Q: What does RPBE on rescaled rev-vdW-DF2 geometries give for one hafnium atom incorporated on the aluminum sublattice of RuAl at 2.1 Å below the Al/Ru-terminated (110) face (remark: the same calculation in rev-vdW-DF2 missed its lab check on pure metals)?
A: The reaction energy ΔE for host + Hf(s) → Hf-substituted host + Al(s) is -0.42 eV and the segregation energy E_seg with respect to the same type of site at a depth of 4.2 Å (negative if this site is favoured) is -0.08 eV.

Q: What does r2SCAN+rVV10 on rescaled rev-vdW-DF2 geometries give for one nickel atom incorporated on the aluminum sublattice in the outermost plane of the aluminum-terminated (100) face of NiAl (remark: the same calculation in rev-vdW-DF2 missed its lab check on pure metals; the clean slab may be magnetic)?
A: The ΔE_subst with ferromagnetic Ni(s) as source and Al(s) as sink is 0.37 eV.

Q: What does r²SCAN give for amorphous Ta40W35Si25 with one Ta atom replaced by Ga (avg. over sites) (remark: not checked against measurements; a learned potential made the glass; only 2 sites gave a value)?
A: The site-substitution energy against elemental bulk Ga and Ta is 0.99 eV.

Task: estimate the RPBE on rescaled rev-vdW-DF2 geometries result for one iridium atom incorporated on the molybdenum sublattice of Mo3Si at 0.6 Å below the silicon-terminated (110) face (remark: the same calculation in rev-vdW-DF2 missed its lab check on pure metals).
Answer: reaction energy ΔE for host + Ir(s) → Ir-substituted host + Mo(s) -0.08 eV and segregation energy E_seg with respect to the same type of site at a depth of 4.1 Å (negative if this site is favoured) -0.77 eV

Q: What does r²SCAN give for amorphous Ru50Ti50 with one Ru atom replaced by K (avg. over sites) (remark: not checked against measurements; a learned potential made the glass)?
A: The site-substitution energy against elemental bulk K and Ru is 4.98 eV.

Q: What does r2SCAN+rVV10 on rescaled rev-vdW-DF2 geometries give for one molybdenum atom incorporated on the silicon sublattice of TiSi at 3.4 Å below the Si/Ti-terminated (210) face (setting with a > c > b) (remark: the same calculation in rev-vdW-DF2 missed its lab check on pure metals)?
A: The reaction energy ΔE for host + Mo(s) → Mo-substituted host + Si(s) is 2.93 eV and the segregation energy E_seg with respect to the same type of site at a depth of 5.0 Å (negative if this site is favoured) is -0.07 eV.

Task: estimate the BEEF-vdW on rescaled rev-vdW-DF2 geometries result for Al_Ta in ε-TaN(10-11) (N termination, site depth 3.7 Å) (remark: the same calculation in rev-vdW-DF2 missed its lab check on pure metals).
Answer: reaction energy ΔE for host + Al(s) → Al-substituted host + Ta(s) 1.75 eV

Task: estimate the r2SCAN+rVV10 on rescaled rev-vdW-DF2 geometries result for the Pd_Cu defect 3.6 Å below the Cu(100) surface (remark: the same calculation in rev-vdW-DF2 missed its lab check on pure metals).
Answer: reaction energy ΔE for host + Pd(s) → Pd-substituted host + Cu(s) -0.37 eV and segregation energy E_seg with respect to the same type of site at a depth of 5.4 Å (negative if this site is favoured) 0.00 eV

Task: estimate the rev-vdW-DF2 result for a single Hf_Si substitution 5.4 Å below the Si-terminated (021) surface of C49-TiSi2 (a < c < b setting) (remark: this method missed its lab check on pure metals; the real surface would probably be partly covered by its own adatoms).
Answer: reaction energy ΔE for host + Hf(s) → Hf-substituted host + Si(s) 1.28 eV

Q: What does r²SCAN give for amorphous W2C with one W atom replaced by Sb (avg. over sites) (remark: not checked against measurements; a learned potential made the glass)?
A: The site-substitution energy against elemental bulk Sb and W is 2.36 eV.

Q: What does RPBE on rescaled rev-vdW-DF2 geometries give for the Ir_Mo defect 3.0 Å below the Mo(100) surface (remark: the same calculation in rev-vdW-DF2 missed its lab check on pure metals)?
A: The reaction energy ΔE for host + Ir(s) → Ir-substituted host + Mo(s) is 0.34 eV and the segregation energy E_seg with respect to the same type of site at a depth of 4.6 Å (negative if this site is favoured) is 0.26 eV.

Q: What does RPBE on r2SCAN geometries give for amorphous Ru37Ta37N26 with one Ru atom replaced by Zn (avg. over sites) (remark: not checked against measurements; a learned potential made the glass; only 2 sites gave a value)?
A: The site-substitution energy against elemental bulk Zn and Ru is 0.32 eV.

Q: What does r2SCAN+rVV10 on rescaled rev-vdW-DF2 geometries give for the Ni/Si-terminated NiSi(010) slab with Nb substituted for one of its top-layer Si atoms (axes chosen so that b < a < c) (remark: the same calculation in rev-vdW-DF2 missed its lab check on pure metals)?
A: The reaction energy ΔE for host + Nb(s) → Nb-substituted host + Si(s) is 1.12 eV and the segregation energy E_seg with respect to the same type of site at a depth of 5.0 Å (negative if this site is favoured) is -0.86 eV.

Task: estimate the PBEsol on r2SCAN geometries result for amorphous Ni55W45 with one W atom replaced by Bi (avg. over sites) (remark: not checked against measurements; a learned potential made the glass; only 1 site gave a value).
Answer: site-substitution energy against elemental bulk Bi and W 1.85 eV

Task: estimate the RPBE on r2SCAN geometries result for amorphous Ni55W45 with one Ni atom replaced by Zr (avg. over sites) (remark: not checked against measurements; a learned potential made the glass).
Answer: site-substitution energy against elemental bulk Zr and Ni 0.49 eV

Task: estimate the r2SCAN+rVV10 on rescaled rev-vdW-DF2 geometries result for substitutional Ir at a lattice site 4.0 Å below the ferromagnetic Co(0001) surface (remark: the same calculation in rev-vdW-DF2 missed its lab check on pure metals).
Answer: Ir_Co defect formation energy (μ_Ir from solid Ir, μ_Co from ferromagnetic bulk Co) 0.02 eV

Q: What does RPBE on r2SCAN geometries give for amorphous W64B20N16 with one W atom replaced by Ta (avg. over sites) (remark: not checked against measurements; a learned potential made the glass)?
A: The site-substitution energy against elemental bulk Ta and W is -0.53 eV.

Task: estimate the r²SCAN result for amorphous Pd80Si20 with one Pd atom replaced by Zr (avg. over sites) (remark: not checked against measurements; a learned potential made the glass).
Answer: site-substitution energy against elemental bulk Zr and Pd -1.39 eV

Task: estimate the BEEF-vdW on rescaled rev-vdW-DF2 geometries result for Hf on one N site 2.1 Å below the TiN(100) surface (Hf shifts off the site during geometry optimization) (remark: the same calculation in rev-vdW-DF2 missed its lab check on pure metals; metastable, as a structure with a displaced host atom lies over 1 eV lower).
Answer: E_f(Hf_N) with μ_Hf from bulk Hf and μ_N = E(NH3, g) − 3/2 E(H2) 11.31 eV and segregation energy E_seg with respect to the same type of site at a depth of 4.3 Å (negative if this site is favoured) 0.43 eV

Q: What does BEEF-vdW on rescaled rev-vdW-DF2 geometries give for H in place of one Pd atom 1.9 Å below the Pd(100) surface (H sits at the side of the vacancy, whose formation is included) (remark: the same calculation in rev-vdW-DF2 missed its lab check on pure metals)?
A: The E_sub(H_Pd), references ½ H2 gas and solid Pd is 0.75 eV and the segregation energy E_seg with respect to the same type of site at a depth of 3.9 Å (negative if this site is favoured) is -0.28 eV.

Q: What does RPBE on rescaled rev-vdW-DF2 geometries give for one zirconium atom incorporated on the silicon sublattice of Ti5Si3 at 5.1 Å below the Si/Ti-terminated (0001) face (remark: the same calculation in rev-vdW-DF2 missed its lab check on pure metals)?
A: The reaction energy ΔE for host + Zr(s) → Zr-substituted host + Si(s) is 3.87 eV.

Q: What does BEEF-vdW on rescaled rev-vdW-DF2 geometries give for Sc in place of one Al atom 1.1 Å below the Al-terminated Al3Ti(110) surface (remark: the same calculation in rev-vdW-DF2 missed its lab check on pure metals)?
A: The reaction energy ΔE for host + Sc(s) → Sc-substituted host + Al(s) is 0.45 eV and the segregation energy E_seg with respect to the same type of site at a depth of 4.0 Å (negative if this site is favoured) is -0.11 eV.

Q: What does rev-vdW-DF2 give for one palladium atom incorporated on the aluminum sublattice of RhAl at 2.2 Å below the Al/Rh-terminated (110) face (remark: this method missed its lab check on pure metals)?
A: The reaction energy ΔE for host + Pd(s) → Pd-substituted host + Al(s) is 2.62 eV and the segregation energy E_seg with respect to the same type of site at a depth of 4.3 Å (negative if this site is favoured) is 0.12 eV.

Task: estimate the RPBE on rescaled rev-vdW-DF2 geometries result for Mg-for-Si substitution at one site in the top plane of the Si-terminated hexagonal MoSi2(10-11) surface (remark: the same calculation in rev-vdW-DF2 missed its lab check on pure metals).
Answer: reaction energy ΔE for host + Mg(s) → Mg-substituted host + Si(s) 0.28 eV and segregation energy E_seg with respect to the same type of site at a depth of 4.5 Å (negative if this site is favoured) -1.09 eV

Q: What does BEEF-vdW on rescaled rev-vdW-DF2 geometries give for one hydrogen atom incorporated on the platinum sublattice of PtSi at 1.0 Å below the silicon-terminated (011) face (axes b < a < c, H sits at the side of the vacancy, whose formation is included) (remark: the same calculation in rev-vdW-DF2 missed its lab check on pure metals; metastable, as the impurity lies lower away from the site)?
A: The E_sub(H_Pt), references ½ H2 gas and solid Pt is 1.94 eV and the segregation energy E_seg with respect to the same type of site at a depth of 4.0 Å (negative if this site is favoured) is -0.41 eV.

Task: estimate the r²SCAN result for Re on Ta's site in amorphous Cu50Ta50 (mean over sites) (remark: not checked against measurements; a learned potential made the glass; only 2 sites gave a value).
Answer: site-substitution energy against elemental bulk Re and Ta -0.20 eV

Q: What does BEEF-vdW on rescaled rev-vdW-DF2 geometries give for the CoSi2(110) slab with one H atom substituted at the Si site 1.9 Å below its Co/Si-terminated surface (remark: the same calculation in rev-vdW-DF2 missed its lab check on pure metals)?
A: The E_sub(H_Si), references ½ H2 gas and solid Si is 1.74 eV and the segregation energy E_seg with respect to the same type of site at a depth of 3.8 Å (negative if this site is favoured) is -0.26 eV.

Q: What does r2SCAN+rVV10 on rescaled rev-vdW-DF2 geometries give for Ga in place of one Si atom 5.6 Å below the Si-terminated ZrSi2(021) surface (axes c < a < b) (remark: the same calculation in rev-vdW-DF2 missed its lab check on pure metals)?
A: The Ga-on-Si defect formation energy E_f (chemical potentials: gas-phase GaH3 − 3/2 H2 for Ga, elemental solid for Si) is -1.35 eV.

Q: What does BEEF-vdW on rescaled rev-vdW-DF2 geometries give for cobalt replacing one host atom in the outermost plane of the ruthenium (10-11) surface (remark: the same calculation in rev-vdW-DF2 missed its lab check on pure metals)?
A: The ΔE_subst with ferromagnetic Co(s) as source and Ru(s) as sink is 0.05 eV.

Task: estimate the PBEsol on r2SCAN geometries result for amorphous W39Si23N38 with one W atom replaced by Ge (avg. over sites) (remark: not checked against measurements; a learned potential made the glass).
Answer: site-substitution energy against elemental bulk Ge and W 0.68 eV

Task: estimate the r2SCAN+rVV10 on rescaled rev-vdW-DF2 geometries result for a single Pd-for-Ni substitution in the top atomic plane of a ferromagnetic Ni(100) slab (remark: the same calculation in rev-vdW-DF2 missed its lab check on pure metals).
Answer: Pd_Ni defect formation energy (μ_Pd from solid Pd, μ_Ni from ferromagnetic bulk Ni) -0.39 eV and segregation energy E_seg with respect to the same type of site at a depth of 5.2 Å (negative if this site is favoured) -0.66 eV

Task: estimate the BEEF-vdW on rescaled rev-vdW-DF2 geometries result for S in place of one Co atom 0.2 Å below the Al/Co-terminated CoAl(110) surface (S relaxes off the site) (remark: the same calculation in rev-vdW-DF2 missed its lab check on pure metals).
Answer: substitution energy with S referenced to gas-phase H2S minus H2 and Co to ferromagnetic bulk Co -1.11 eV and segregation energy E_seg with respect to the same type of site at a depth of 4.1 Å (negative if this site is favoured) -4.07 eV